First-principles data

orthorhombic TaW2Co2NiB3 (011) [Pnma], no spin; DFT-r2SCAN; surface energy 3.6 J/m2